Simulation summary

## Cs₂Zr₁₁Al₃Sb₂ (space group I4/mmm)
r2SCAN meta-GGA results
mass density: 5.65 g/cm^3
cohesive energy E_c: 4.81 eV atom⁻¹
total DOS at the Fermi energy: 0.792 per eV per atom

## MgZr₂N (space group P6₃/mmc)
r2SCAN meta-GGA results
mass density: 5.05 g/cm^3
cohesive energy E_c: 5.45 eV atom⁻¹
total DOS at the Fermi energy: 0.464 per eV per atom

## TcBe₃ (space group P6₃/mmc)
r2SCAN meta-GGA results
mass density: 5.44 g/cm^3
decomposition energy ΔE_d (compound minus competing phases): 127 meV/atom
cohesive energy E_c: 4.62 eV atom⁻¹
total DOS at the Fermi energy: 0.38 per eV per atom

## Mo₂Ga₃ (space group P4/mbm)
r2SCAN meta-GGA results
mass density: 8.82 g/cm^3
decomposition energy ΔE_d (compound minus competing phases): 297 meV/atom
cohesive energy E_c: 3.83 eV atom⁻¹
total DOS at the Fermi energy: 0.71 per eV per atom

## FeSi5O12 (space group P2)
r2SCAN+U results
mass density: 2.71 g/cm^3
decomposition energy ΔE_d (compound minus competing phases): 106 meV/atom

## In₅O₅(OH)Cl₄ (space group P2₁/m)
optB86b-vdW results
mass density: 4.68 g/cm^3
decomposition energy ΔE_d (compound minus competing phases): 19 meV/atom

## ScGeO3 (space group P-31m)
r2SCAN meta-GGA results
mass density: 3.93 g/cm^3
decomposition energy ΔE_d (compound minus competing phases): 90 meV/atom
cohesive energy E_c: 5.97 eV atom⁻¹

## magnesium nitride (space group Amm2)
r2SCAN meta-GGA results
mass density: 2.37 g/cm^3
cohesive energy E_c: 3.72 eV atom⁻¹
experiment: Mg3N2 (Ia-3): density 2.72 g/cm³ (X-ray density), cohesive energy 439.58 kcal/mol, or 3.8124 eV per atom (0 K)

## TiFe₅Al₂ (space group P4/mmm)
r2SCAN meta-GGA results
mass density: 6.31 g/cm^3
decomposition energy ΔE_d (compound minus competing phases): 66 meV/atom
cohesive energy E_c: 4.58 eV atom⁻¹
total DOS at the Fermi energy: 0.90 per eV per atom

## Ca2ZrO3 (space group P63/mmc)
r2SCAN meta-GGA results
mass density: 4.71 g/cm^3
decomposition energy ΔE_d (compound minus competing phases): 80 meV/atom
cohesive energy E_c: 6.10 eV atom⁻¹

## AlIrCl₆ (space group R3)
r2SCAN+rVV10 results
mass density: 4.08 g/cm^3
decomposition energy ΔE_d (compound minus competing phases): -7 meV/atom
cohesive energy E_c: 3.70 eV atom⁻¹

## Pt3Si (space group Pnma)
r2SCAN meta-GGA results
mass density: 17.17 g/cm^3
decomposition energy ΔE_d (compound minus competing phases): 72 meV/atom
cohesive energy E_c: 5.96 eV atom⁻¹
total DOS at the Fermi energy: 0.23 per eV per atom
experiment: density 17.19 g/cm³ (β, CFe3 type)

## LiSrCaZnPN4 (space group P21)
r2SCAN meta-GGA results
mass density: 3.98 g/cm^3
decomposition energy ΔE_d (compound minus competing phases): 85 meV/atom
cohesive energy E_c: 4.16 eV atom⁻¹

## K4MgAu7 (space group P-3m1)
r2SCAN meta-GGA results
mass density: 9.32 g/cm^3
decomposition energy ΔE_d (compound minus competing phases): 90 meV/atom
cohesive energy E_c: 2.74 eV atom⁻¹
total DOS at the Fermi energy: 0.29 per eV per atom

## Ti₁₀V₂Mo₄N₁₅ (space group I4/mmm)
r2SCAN meta-GGA results
mass density: 6.47 g/cm^3
decomposition energy ΔE_d (compound minus competing phases): 41 meV/atom
cohesive energy E_c: 6.35 eV atom⁻¹
total DOS at the Fermi energy: 0.43 per eV per atom

## NaLi₅MgTe₄ (space group P2₁/m)
optB86b-vdW results
mass density: 3.55 g/cm^3
decomposition energy ΔE_d (compound minus competing phases): -3 meV/atom

## bismuth selenobromide (space group P-3m1)
rev-vdW-DF2 results
mass density: 6.45 g/cm^3
decomposition energy ΔE_d (compound minus competing phases): -19 meV/atom
experiment: BiSeBr (Pnma): density 6.94 g/cm³ (298 K, X-ray)

## Tb₂Al₂Si₃ (space group R-3m)
r2SCAN meta-GGA results
mass density: 5.03 g/cm^3
decomposition energy ΔE_d (compound minus competing phases): 73 meV/atom
total DOS at the Fermi energy: 0.23 per eV per atom

## Zn₄Mn₃Fe₄O₁₆ (space group Cm)
r2SCAN+U results
mass density: 5.23 g/cm^3
decomposition energy ΔE_d (compound minus competing phases): 46 meV/atom

## ZrVSi (space group P4/nmm)
r2SCAN meta-GGA results
mass density: 5.78 g/cm^3
decomposition energy ΔE_d (compound minus competing phases): -68 meV/atom
cohesive energy E_c: 5.82 eV atom⁻¹
total DOS at the Fermi energy: 0.43 per eV per atom

## platinum (space group P6₃/mmc)
r2SCAN meta-GGA results
mass density: 21.14 g/cm^3
decomposition energy ΔE_d (compound minus competing phases): 23 meV/atom
cohesive energy E_c: 5.66 eV atom⁻¹
total DOS at the Fermi energy: 1.78 per eV per atom
experiment: Pt (fcc, Fm-3m): cohesive energy 5.84 eV per atom; Pt (native platinum, Fm-3m): density 21.45 g/cm³

## MgTi₃O₇ (space group P-1)
r2SCAN meta-GGA results
mass density: 4.05 g/cm^3
decomposition energy ΔE_d (compound minus competing phases): 27 meV/atom
cohesive energy E_c: 6.49 eV atom⁻¹

## MgHfN₂ (space group I4₁/amd)
r2SCAN+rVV10 results
mass density: 8.65 g/cm^3
decomposition energy ΔE_d (compound minus competing phases): -158 meV/atom
cohesive energy E_c: 6.27 eV atom⁻¹

## cubic yttrium oxide (space group Ia-3)
r2SCAN meta-GGA results
mass density: 5.02 g/cm^3
decomposition energy ΔE_d (compound minus competing phases): -552 meV/atom
cohesive energy E_c: 7.22 eV atom⁻¹
experiment: density 5.03 g/cm³ (cubic, theoretical density), cohesive energy 7.27 eV per atom (cubic, atomization enthalpy at 298 K, thermochemical cycle)

## RhTiCl6 (space group C2)
r2SCAN+U results
mass density: 3.14 g/cm^3
decomposition energy ΔE_d (compound minus competing phases): 8 meV/atom

## Ti₂TaC₃ (space group Cmmm)
r2SCAN meta-GGA results
mass density: 8.25 g/cm^3
decomposition energy ΔE_d (compound minus competing phases): -2 meV/atom
cohesive energy E_c: 7.64 eV atom⁻¹
total DOS at the Fermi energy: 0.25 per eV per atom

## NaIrSeS (space group P3m1)
r2SCAN+rVV10 results
mass density: 7.14 g/cm^3
decomposition energy ΔE_d (compound minus competing phases): 15 meV/atom
cohesive energy E_c: 4.41 eV atom⁻¹

## GeS2 (space group I212121)
r2SCAN+rVV10 results
mass density: 3.37 g/cm^3
decomposition energy ΔE_d (compound minus competing phases): 32 meV/atom
cohesive energy E_c: 3.77 eV atom⁻¹
experiment: GeS2 (orthorhombic, Fdd2): density 2.94 g/cm³ (287 K); GeS2 (phase not stated): cohesive energy 3.63 eV per atom (heats of formation)

## W₂O₃(PO₄)₂ (space group P2₁/c)
r2SCAN+U results
mass density: 5.23 g/cm^3
decomposition energy ΔE_d (compound minus competing phases): 39 meV/atom

## CuPd₂Te₂ (space group C2)
r2SCAN meta-GGA results
mass density: 8.40 g/cm^3
decomposition energy ΔE_d (compound minus competing phases): 49 meV/atom
cohesive energy E_c: 3.58 eV atom⁻¹
total DOS at the Fermi energy: 0.52 per eV per atom

## Zr₂NbC₃ (space group P6₃/mmc)
r2SCAN meta-GGA results
mass density: 6.96 g/cm^3
decomposition energy ΔE_d (compound minus competing phases): 45 meV/atom
cohesive energy E_c: 7.63 eV atom⁻¹
total DOS at the Fermi energy: 0.50 per eV per atom

## InClF₂ (space group P3₂21)
r2SCAN+rVV10 results
mass density: 4.60 g/cm^3
decomposition energy ΔE_d (compound minus competing phases): 55 meV/atom
cohesive energy E_c: 3.73 eV atom⁻¹